Simulation summary

Calculations on Mg2In12Sn10PTe23 (Imm2, #44) with r2SCAN+rVV10 (remark: with spin-orbit coupling) yield an energy relative to competing phases of 61 meV atom⁻¹. With r2SCAN meta-GGA, we obtain for Cs2AuTi9N12 (P-1) (remark: with spin-orbit coupling) an energy relative to competing phases of 62 meV atom⁻¹. With r2SCAN meta-GGA, we obtain for Y12Hf11WN24 (P-3m1, #164) (remark: with spin-orbit coupling) an energy relative to competing phases of 41 meV atom⁻¹. With r2SCAN meta-GGA, we obtain for Al2Si34C35O (Pmm2, #25) an energy relative to competing phases of 25 meV atom⁻¹ and a cohesive energy (E_coh) of 6.39 eV/atom. Calculations on Pt6SnTe (I4mm) with r2SCAN meta-GGA (remark: with spin-orbit coupling) yield an energy relative to competing phases of 91 meV atom⁻¹. With r2SCAN meta-GGA, we obtain for NaHg2AlO4 (P2/c, #13) an energy relative to competing phases of 70 meV atom⁻¹. Calculations on Sr3Ge2Sb4 (P21/c, #14) with r2SCAN meta-GGA yield an energy relative to competing phases of 30 meV atom⁻¹. With r2SCAN+rVV10, we obtain for La23EuCu23ZnBi32 (P1, #1) (remark: with spin-orbit coupling) an energy relative to competing phases of 38 meV atom⁻¹. With r2SCAN+rVV10, we obtain for Zn3BeS4 (I-42m, #121) an energy relative to competing phases of 10 meV atom⁻¹. With r2SCAN+U, we obtain for La2CoHfO6 (P21/c, #14) an energy relative to competing phases of -5 meV atom⁻¹. With r2SCAN meta-GGA, we obtain for Ti3Re23Si3 (R3m, #160) (remark: with spin-orbit coupling) an energy relative to competing phases of 41 meV atom⁻¹. With r2SCAN+rVV10, we obtain for CsAuTeSe2 (C2/m, #12) an energy relative to competing phases of 38 meV atom⁻¹. With r2SCAN meta-GGA, we obtain for Mg7Zn5O12 (P4/mmm, #123) an energy relative to competing phases of 39 meV atom⁻¹. With r2SCAN meta-GGA, we obtain for WNiPd (Pmmn, #59) (remark: with spin-orbit coupling) an energy relative to competing phases of 67 meV atom⁻¹. Calculations on Li4CaGd2Al2N6 (C2/m) with r2SCAN meta-GGA yield an energy relative to competing phases of 63 meV atom⁻¹. Calculations on CsTi2W5Si14N28 (Pm, #6) with r2SCAN meta-GGA yield an energy relative to competing phases of 59 meV atom⁻¹ and a cohesive energy (E_coh) of 6.12 eV/atom.